DFT results

Calculations on the Si primary knock-on atom (PKA) in silicon (Fd-3m, No. 227) (struck atom bonded to 4 Si, 14.3 eV transferred, single event, 144 atoms per cell, 0 K, initial momentum along [-1 -0.48 0.9], 16° off the direction to a bonded atom, Si lying 2.3 Å downrange at a lateral offset of 0.7 Å) with r2SCAN molecular dynamics yield an excess potential energy over the defect-free crystal at t = 37.01 fs of 7.26 eV, an excess potential energy over the defect-free crystal at t = 54.6 fs of 10.55 eV and an excess potential energy over the defect-free crystal at t = 86.21 fs of 12.21 eV.